Simulation summary

According to r2SCAN+rVV10, the reaction H(g) + CH3* → CH4(g) (abstraction by a radical) at a surface Si atom on otherwise H-terminated 3C-SiC(001)-(2×1) surface (H* on an Si next to the site, 1.52 nm² cell) has a d(H–C) at the TS (bond formed) of 1.53 Å, a TS bond length of the Si–C bond that is cleaved of 2.16 Å and a νi(TS), lower bound of 1213 cm⁻¹.